Simulation summary

Co<sub>2</sub>NbPt (Fm-3m) by LDA -> net magnetization 0.0 μB per atom
γ-MnS (P63mc), spins up-down-up-down by r²SCAN -> net magnetization 0.0 μB per atom
O<sub>4</sub>TiV (I-4m2), +0.75% biaxial strain in the (001) plane by GGA-PBEsol -> net magnetization 0.2 μB per atom
Fe4Co4PtNi (Amm2), at 5 GPa by r²SCAN -> net magnetization 1.9 μB per atom
L12 AlNi<sub>3</sub>, +1% biaxial strain in the (001) plane by GGA-PBEsol -> net magnetization 0.2 μB per atom; vs experimental value: unstrained AlNi3 (Pm-3m): saturation moment per atom 0.0563 μB (magnetization measurement)
FeInNV<sub>2</sub> (P4/mmm) by rMGGAC -> net magnetization 0.4 μB per atom
F<sub>6</sub>FePt (P-31c), spins ferromagnetic by mBEEF -> net magnetization 0.5 μB per atom
CuGeO<sub>5</sub>Sn (C2/c), on the lattice of CdSnGeO5 by vdW-DF-cx -> net magnetization 0.1 μB per atom
NbO<sub>4</sub>V (P-4m2) by rev-vdW-DF2 -> net magnetization 0.3 μB per atom
Sc<sub>5</sub>TiZn<sub>6</sub> (Immm) by GGA-PBEsol -> net magnetization 0.1 μB per atom
Se<sub>8</sub>SnTa<sub>2</sub>V (P3m1) by optB88-vdW -> net magnetization 0.1 μB per atom
CrPS3 (C2/m), on the lattice of CrPSe3 by rev-vdW-DF2 -> net magnetization 0.6 μB per atom